{"formula": "O vacancy near the interface of m-HfO2(001) on a-SiO2", "case": "d = 2.5 Å from interface 1 into m-HfO2", "xc": "HSE06", "remark": "one site in one model; shallow levels aren't counted", "stable charge with the Fermi level at the VBM of monoclinic HfO2 [e]": 2, "stable charge with the Fermi level at the CBM of monoclinic HfO2 [e]": -2}